Computed values

We ran G0W0@ωB97X-D3(BJ)//ωB97X-D3(BJ) on gaseous GaMe(SiMe3) (name: methyl(trimethylsilyl)gallium) (remark: not checked against measurements) and found that its binding energy of the occupied level numbered 13 from the HOMO, degenerate sets counted once is 22.0 eV, its binding energy of the occupied level numbered 14 from the HOMO, degenerate sets counted once is 22.9 eV and its binding energy of the occupied level numbered 15 from the HOMO, degenerate sets counted once is 25.3 eV.